{"compound": "(NH4)3NaSn4F12", "space_group": "P1, No. 1", "method": "DFT (r2SCAN)", "net moment [μB per atom]": 0.00}
{"compound": "TlGdSe2", "space_group": "P6_3/mmc, No. 194", "method": "DFT (r2SCAN)", "net moment [μB per atom]": 0.00}
{"compound": "NiAuZn", "space_group": "P4/nmm, No. 129", "method": "r²SCAN+rVV10", "net moment [μB per atom]": 0.00}
{"compound": "GaGe2Sb", "space_group": "I-42d, No. 122", "method": "r²SCAN+rVV10", "net moment [μB per atom]": 0.00}
{"compound": "LiCu5Pt6O12", "space_group": "P2/m, No. 10", "method": "DFT (r2SCAN)", "net moment [μB per atom]": 0.01}
{"compound": "(NH4)3CuAl4(NH3)F16", "space_group": "P1", "method": "DFT (r2SCAN)", "net moment [μB per atom]": 0.00}
{"compound": "BaSi4O9", "space_group": "C2/m, No. 12", "method": "PBE0", "net moment [μB per atom]": 0.00}
{"compound": "Al7Cr3Te14", "space_group": "P-3, No. 147", "method": "r²SCAN+U+rVV10", "remark": "the magnetic order is undecided", "net moment [μB per atom]": 0.46}